Calculated properties

| formula | symmetry | case | functional | remark | classical electron-capture energy barrier from the crossing of the configuration-coordinate curves, initial charge +1 [eV] | Marcus barrier for electron capture in charge state +1 [eV] |
|---|---|---|---|---|---|---|
| monoclinic HfO2 | P2_1/c | P_Hf defect, μ_tot(q = +1) = 0 μB, μ_tot(q = 0) = 1 μB, q = +1 in a metastable atomic configuration | r²SCAN | one charge is never the lowest (negative U); the carrier changes its orbital on the way; one vibration describes it poorly; from an extrapolated curve; such barriers missed their lab check, and real ones can be far lower | 0.19 | 0.02 |